DFT results

Within DFT-r2SCAN, a Zn atom (bonded to 5 O; to 4 O without the defect; 3.53 Å from the defect) at an O vacancy holding one H (charge +1; as H on metal; the missing O was bonded to 2 Ga and 1 Zn; nearest metals Zn at 2.0 Å, Ga at 2.5 Å, Ga at 3.3 Å, In at 3.6 Å and In at 3.7 Å) in a-InGaZnO4 at a low density of 4.75 g/cm³ (remark: not checked against measurements; a learned potential made the glass; includes a lasting rearrangement of the glass; without the cell's charged background, about 0.2 eV higher per unit of positive charge; with the core hole its sign may differ) is found to have an initial-state Zn 1s core-level shift (CLS) from the mean Zn binding energy in the defect-free film of -0.08 eV and a Zn 1s binding energy shift in the initial-state approximation, relative to the same atom without the defect of -0.27 eV.
Mn_{i} in monoclinic HfO2 was studied in DFT-r2SCAN (remark: a lower state may be missing), where its N_unpaired (q = +4) equals 3, its N_unpaired (q = +3) equals 4, its N_unpaired (q = +2) equals 3, its N_unpaired (q = 0) equals 3, its N_unpaired (q = -1) equals 2 and its N_unpaired (q = -2) equals 1.
As_{N} in GaN (net charge +1, 1 unpaired e⁻, 1E20 defects/cc, free-carrier scattering omitted) was studied in HSE06 (partly with r2SCAN force constants) + T-matrix and Boltzmann transport (remark: the same calculation in r2SCAN missed its lab check on dopants that give free carriers; the defect's scattering is probably a little low; leaves out scattering by the defect's spin or reorientation; rough, as its electronic state depends on the k-points), where its average rate of phonon scattering by defects at 1 THz equals 0.67 ns⁻¹, its average rate of phonon scattering by defects at 1.5 THz equals 4.3 ns⁻¹, its average rate of phonon scattering by defects at 2 THz equals 20 ns⁻¹, its average rate of phonon scattering by defects at 3 THz equals 190 ns⁻¹, its average rate of phonon scattering by defects at 4 THz equals 130 ns⁻¹ and its average rate of phonon scattering by defects at 6 THz equals 86 ns⁻¹.
The reaction PH3(g) + Cl* → PH2* + HCl(g) (exchange with a surface group; the two bonds swap partners) at a surface Ge atom next to Ge on Cl/Si(001)-(2×1) (surface supercell of 2.36 nm²) was studied in ωB97M-V//r2SCAN+rVV10 (remark: not checked against measurements), where its activation energy from the adsorbed state equals 0.81 eV, its apparent barrier referenced to separated reactants equals 0.66 eV and its backward barrier from an intermediate equals 0.36 eV.
gaseous CHCl=CHCl (name: (Z)-1,2-dichloroethylene) was studied in binary-encounter-Bethe (BEB) theory on Hartree-Fock orbitals with an ωB97M-V threshold (remark: not checked against measurements), where its total electron ionization cross section at 70 eV equals 10.3 Å², its total electron ionization cross section at 100 eV equals 10.0 Å², its total electron ionization cross section at 200 eV equals 7.85 Å², its total electron ionization cross section at 500 eV equals 4.55 Å² and its total electron ionization cross section at 1000 eV equals 2.74 Å².
A Zn atom (with a share of the trapped electrons; neighbours O at 1.98, 2.04 and 2.04 Å; nearest metal Zn at 2.49 Å; 1.51 Å from the defect) at an O vacancy (charge 0; the missing O was bonded to 4 Zn; nearest metals Zn at 1.5 Å, Zn at 1.5 Å, Zn at 1.8 Å, Ga at 2.9 Å and Zn at 3.0 Å) in amorphous GaZnO_x (Ga/Zn = 1/2) was studied in HSE06 on r2SCAN geometries (remark: such values missed their lab check; a learned potential made the glass), where its zinc-67 quadrupolar coupling C_Q equals 9.1 MHz and its EFG asymmetry parameter η equals 0.58.
Within DFT (LDA), zinc blende AlN with B on 12.5% of the cation sites and Y on 12.5% of the cation sites (stress-free, one quasi-random Al36B6Y6N48 cell) (remark: not checked against measurements) is found to have an energy above the wurtzite phase of 45.3 meV per formula unit.
Within RPBE//r2SCAN+rVV10, the reaction MoO2Cl2 → MoO2Cl* + Cl* (dissociative adsorption) on clean Ru(0001) (surface supercell of 1.01 nm²) (remark: not checked against measurements) is found to have a precursor-state adsorption energy before reaction (negative = bound) of -1.13 eV, an E_rxn (product vs. separated reactants) of -1.39 eV and a ΔE_rxn from the separated reactants to the product, at the most favourable site found of -1.95 eV.
Within HISS, interstitial C in beta-Si3N4 (space group P63/m) (net spin 1 μB at charge -1 and 0 μB at charge -2, in a metastable form at charge -1) (remark: such barriers missed their lab check, and real ones can be far lower) is found to have a Marcus barrier for valence-band hole capture by the -2 charge state of 0.79 eV.
the reaction Al(C2H5)2* → Al(C2H5)* + C2H5* on Al/Rh-terminated RhAl(110) was studied in harmonic transition-state theory on rev-vdW-DF2 (remark: this method missed its lab check on barriers), where its log10 k_fwd (s⁻¹) at 200 °C equals 11.2, its log10 k_fwd (s⁻¹) at 300 °C equals 11.5, its log10 k_fwd (s⁻¹) at 400 °C equals 11.7 and its log10(k_rev/s⁻¹) at 300 °C, per site at unit coverages equals 8.7.
Within r2SCAN+rVV10, titanium-doped ZrO2 in the polar Pca2_1 phase, Ti on 6.25% of cation sites (film orientation (111), biaxial strain 0%, one Zr30Ti2O64 SQS, switching path: uniform, via tetragonal) (remark: not checked against measurements) is found to have a ferroelectric switching energy barrier of 37.0 meV per formula unit, a reaction energy of polarization switching, E_final − E_initial, without dopant rearrangement of 2.7 meV per formula unit, a c-axis spontaneous polarization, half the polarization change on switching of 52.8 μC/cm2 and a spontaneous polarization Ps perpendicular to the film plane of 30.8 μC/cm2.
The reaction O-H* + Hf(NMe2)4 → O-Hf(NMe2)3* + HNMe2 (first ligand exchange) on hydroxylated hexagonal La2O3(0001) surface with 10.0 OH/nm² (surface supercell of 1.20 nm²) was studied in HSE06-D3(BJ)//r2SCAN+rVV10 (remark: r2SCAN+rVV10 missed its lab check on barriers), where its activation energy from the adsorbed state equals 0.33 eV, its apparent barrier referenced to separated reactants equals -1.92 eV, its reverse activation energy from the adsorbed products equals 0.34 eV and its max(Ej − Ei) over all states i and later states j of the reaction path, including the desorbed state equals 0.59 eV.
Within ωB97M-V/SMD//B3LYP-D4, the reaction of [Al(OH)3(NH2)]⁻ with H2O2 in water to give [Al(OH)3(OOH)]⁻ and NH3 (pure water as a continuum only, non-dissociated solutes at 1 mol/L) (remark: checked against only a few measurements) is found to have a reaction Gibbs energy ΔrG at 25 °C of -69.7 kJ mol⁻¹ and an electronic energy of reaction of -72.5 kJ mol⁻¹.
Within rev-vdW-DF2//r2SCAN+rVV10, a 4H-SiC(0001) slab with each top Si singly terminated by OH, after one-for-one replacement of OH with Cl to a coverage of 6.1 Cl/nm² (cell area 0.98 nm²) (remark: on the hexagonally stacked one of this polytype's two terraces; r2SCAN+rVV10 missed its lab check on level shifts; the starting surface has a lower form) is found to have a shift of the vacuum level from the unmodified surface, relative to the potential deep in the slab of 0.71 eV.
The reaction NH2(surface) + HF(g) → F(surface) + NH3(g) on AlN(10-10), with one NH2 on each top Al and one H on each top N, after replacing 2.2 NH2 per nm² by F (cell area 0.93 nm²) was studied in r2SCAN+rVV10 (remark: not checked against measurements), where its mean energy change of the reaction on going from zero to this coverage equals -1.45 eV and its mean ΔE_rxn from 1.1 nm⁻² up to this coverage equals -1.46 eV.
An O atom (bonded to 3 In and 1 Zn at 2.05 to 2.28 Å) in amorphous indium gallium zinc oxide with an atomic ratio of In:Ga:Zn = 3:1:2 (non-defective cell, melt-quench realization 6) was studied in DFT-r2SCAN (remark: such values missed their lab check; a learned potential made the glass), where its oxygen-17 quadrupolar coupling C_Q equals 2.13 MHz and its EFG asymmetry parameter η equals 0.08.
Within LDA on PBEsol geometries, a random distribution of P on the Ir sublattice of Ir (space group Fm-3m) (N_defects/N_sites = 12.0/100) (remark: many defects may have changed form on relaxing; not fully relaxed) is found to have an electronic density of states at the Fermi energy, N(EF) of 0.87 states/(eV atom).
An O atom (bonded to 2 In and 1 Ga; to 2 In and 2 Ga without the defect; 2.41 Å from the defect) at an O vacancy holding one H (charge +1; as H on metal; the missing O was bonded to 1 In and 2 Ga; nearest metals Ga at 1.7 Å, Ga at 1.9 Å, In at 2.2 Å, Ga at 3.4 Å and In at 3.4 Å) in amorphous indium gallium zinc oxide with an atomic ratio of In:Ga:Zn = 1:4:1 was studied in LAK on r2SCAN geometries (remark: such values missed their lab check; a learned potential made the glass), where its oxygen-17 quadrupolar coupling C_Q equals 4.31 MHz.
the calcium–gallium neutral-atom pair in isolation (lowest state found, impact parameter b = 0, vs. Ecm) was studied in scalar-relativistic Hartree-Fock (remark: not checked against measurements), where its internuclear separation at closest approach for E = 1 eV equals 2.354 angstrom, its internuclear separation at closest approach for E = 3 eV equals 2.052 angstrom, its internuclear separation at closest approach for E = 10 eV equals 1.669 angstrom, its internuclear separation at closest approach for E = 30 eV equals 1.330 angstrom, its internuclear separation at closest approach for E = 100 eV equals 1.006 angstrom and its internuclear separation at closest approach for E = 300 eV equals 0.738 angstrom.
Within optB88-vdW//rev-vdW-DF2, the H-transfer step from adsorbed CH3CHCHC to the Mo(110) surface, CH3CHCHC* → CH2CHCHC* + H* (remark: the same calculation in rev-vdW-DF2 missed its lab check) is found to have an energy barrier for the surface reaction from the adsorbed initial state of 0.54 eV.
an acetylacetonate (acac) adlayer on Al/Co-terminated CoAl(110) (0.91 nm² cell, acac: acetylacetonate) was studied in RPBE//rev-vdW-DF2 (remark: not checked against measurements), where its adlayer formation energy per adsorbate at 1.1 nm⁻², from CH4(g), H2O(g) and H2(g) equals 6.08 eV.
Within HSE06 on r2SCAN geometries, a Ga atom (bonded to 5 O at 1.85 to 2.07 Å) in amorphous indium gallium zinc oxide with an atomic ratio of In:Ga:Zn = 1:3:2 (non-defective cell, melt-quench realization 1) (remark: such values missed their lab check; a learned potential made the glass) is found to have a C_Q (e²qQ/h) of ⁷¹Ga of 12.4 MHz.
pseudomorphic Fe on Mo(110) (3 monolayers) was studied in r2SCAN+rVV10, where its work function equals 4.28 eV, its d_min(first layer–Mo_sub) equals 2.57 angstrom, its first-layer Bader charge per atom equals -0.04 e, its abs(μ_spin) per atom (Hirshfeld, top layer) equals 3.08 μ_B and its εd − EF (top layer) equals -1.14 eV.
Within rev-vdW-DF2, SiBr4 adsorbed on bare C54-TiSi2(001) (coverage 0.64 per nm², intact) (remark: not checked against measurements; partly dissociated, with a bond stretched by over 18%; the thin slab distorts; the surface is metastable, as it has a lower form; at best metastable, as a reacted form is lower in r2SCAN+rVV10) is found to have an Ead (negative values indicate attraction to the surface) of -3.12 eV.